| formula | method | remark | Eth (thermochemical, 0 K) [eV] |
|---|---|---|---|
| dissociation of an isolated MoO2Br molecule into MoO2 and Br⁻ upon capture of a free electron | r²SCAN-D4//ωB97X-D3(BJ) | not checked against measurements | 0.71 |
| the gas-phase dissociative ionization e⁻ + Rh(EtCp)(CO) → Rh(CO)⁺ + EtCp + 2 e⁻ | r²SCAN-D4//ωB97X-D3(BJ) | not checked against measurements; a ground state's spin is unsure | 11.01 |